First-principles data

* molybdenum iridium boride (Mo2IrB2) (space group #58), r²SCAN geometry, c < a < b setting: HSE06 + Boltzmann transport with a constant mean free path (remark: the same calculation in r2SCAN missed its lab check; the mean Hall coefficient's sign depends on the scattering that is assumed) ordinary R_H at 295 K (H ∥ a, low-field limit, negative if electron-like) -2.99 ×10⁻¹⁰ m³/C, ordinary low-field Hall coefficient R_H for B ∥ b at 295 K (negative for electrons) 0.599 ×10⁻¹⁰ m³/C, low-field ordinary Hall coeff. (295 K, B ∥ c, n-type negative) 3.16 ×10⁻¹⁰ m³/C, ordinary Hall coefficient R_0 in the weak-field limit at 295 K, averaged over directions (negative for electron-like carriers) 0.255 ×10⁻¹⁰ m³/C
* monoclinic HfO2 (space group P21/c), Mo on Hf's site, net spin 0 μB at charge +2 and 1 μB at charge +1: r2SCAN (remark: from an extrapolated curve; such barriers missed their lab check, and real ones can be far lower) ΔE_b for electron capture, q = +2 (classical, from potential energy curves along the configuration coordinate) 1.42 eV
* NiRhAs (space group P4/nmm), r2SCAN structure: HSE06 + Boltzmann transport with a constant mean free path (remark: the same calculation in r2SCAN missed its lab check) ordinary R_H at 295 K (H ∥ a, low-field limit, negative if electron-like) -5.06 ×10⁻¹⁰ m³/C, low-field ordinary Hall coeff. (295 K, B ∥ c, n-type negative) 0.658 ×10⁻¹⁰ m³/C, ordinary Hall coefficient R_0 in the weak-field limit at 295 K, averaged over directions (negative for electron-like carriers) -3.16 ×10⁻¹⁰ m³/C
* amorphous SiOₓ with x = 1.5 (modelled as Si44O66), reaction Si-Si + HF → Si-F + H-Si of one molecule with one Si-Si bond, at one 2.32 Å bond picked as typical, with the attacked Si bonded to 3 O and 1 Si, and the leaving Si to 2 O and 2 Si at angles of 97°, 109° and 130° to the bond: PBE0-D3(BJ) on r2SCAN+rVV10 geometries (remark: the same calculation in r2SCAN+rVV10 missed its lab check on reaction energies; the glass is a bond-switching model) reaction energy ΔE referenced to the isolated molecule and the bare glass, negative if favorable -0.32 eV
* substitutional hydrogen on an oxygen site, H_O, in amorphous indium gallium zinc oxide (In:Ga:Zn = 10:1:1): HISS (remark: a learned potential made the glass; not checked against measurements; in r2SCAN it would probably ionise first at some sites) inter-site standard deviation of the lowest single-step barrier, metal-bound H to hydroxyl, charge +1 0.33 eV, standard deviation over sites of the lowest single-hop migration barrier for H moving between metal atoms, charge state +1 0.53 eV
* gas-phase ligand-exchange reaction TaBr5 + AlH3 → TaHBr4 + AlH2Br: ωB97X-D3(BJ) entropy of the singlet transition state for step 2 of 2 relative to the separated reactants at 298 K and 1 bar -152.3 J/(mol K), zero-point part of the activation enthalpy with respect to the separated reactants in step 2 of the 2-step singlet mechanism 12.7 kJ/mol
* amorphous In-Ga-Zn oxide (In:Ga:Zn = 1:1:2), O atom (bonded to 1 In, 1 Ga and 1 Zn; 3.11 Å from the defect) at an O vacancy holding one H (charge +1; as H on metal; the missing O was bonded to 1 In, 1 Ga and 2 Zn; nearest metals In at 2.0 Å, Zn at 2.3 Å, Zn at 2.4 Å, Ga at 2.7 Å and Zn at 3.5 Å): r2SCAN (remark: such values missed their lab check; a learned potential made the glass; includes a lasting rearrangement of the glass) C_Q (e²qQ/h) of ¹⁷O 4.27 MHz, η (EFG) 0.14
* electron-impact dissociative attachment of ReO2Br gas forming ReOBr and O⁻: CCSD(T)//ωB97X-D3(BJ) (remark: not checked against measurements; some of this molecule's thresholds have a large triples correction) thermodynamic threshold (T = 0 K) 5.47 eV
* Ru (space group #194), Pd replacing Ru at the peak of the γ-surface path for a 1/3[-12-10] displacement on (10-10): r2SCAN (remark: not checked against measurements; the reference site may not be converged) E_seg at the site nearest the fault plane, negative for binding -0.344 eV
* aqueous half-reaction [Ce(H2PO4)(H2O)8]³⁺ + e⁻ ⇌ [Ce(H2PO4)(H2O)7]²⁺ + H2O, ligand, in any protonation state: phosphate: r2SCAN-D4/SMD//B3LYP-D4 with 12 explicit outer waters (remark: the method's mean absolute error on like measurements is 0.30 V; Ce's f orbital was held fixed, which can move it by several kJ/mol) E°_red (vs. SHE) 1.14 V
* bare TiN(100) slab, reaction acetone → C3H5O* + H* (by C-H scission, with the H going to the surface's N), in-plane cell area 1.16 nm²: r2SCAN+rVV10 (remark: its electronic state is in doubt) Bader atomic charge of the Ti atom taking part in the reaction, at the transition state 1.83 e, Bader atomic charge of the N atom taking part in the reaction, at the transition state -1.73 e, Bader atomic charge of the C atom taking part in the reaction, at the transition state -0.26 e, Bader atomic charge of the H atom taking part in the reaction, at the transition state 0.32 e
* LiRh2Si2 (space group P4/mbm), r2SCAN structure: HSE06 mean Fermi velocity v_F 8.26 ×10⁵ m/s